According to DFT-PBEsol, NbTaLiNaO₆ (space group R3, #146) has a density of 5.849 g/cm³, a mean distance to the nearest neighbour of 1.973 Å, a lattice constant a of 5.344 Å, a lattice constant c of 13.77 Å, a mean distance from Ta to its 6 nearest neighbours of 1.992 Å and a mean distance from Nb to its 6 nearest neighbours of 1.991 Å.